1. α-Al2O3 (0001) (hydroxylated, bridging OH: 15.3 nm⁻²), Br atom (bonded to Zr; accepting 2 H bonds from O; one of 4 alike) of intact adsorbed ZrBr4, at a coverage of 0.73/nm²: HSE06 ΔSCF on r2SCAN+rVV10 geometries (remark: its lab check passed, but had no case like this) Br 3d5/2 binding energy (referenced to the vacuum level of the adsorbate-free surface, calibrated to one measured line) 72.36 eV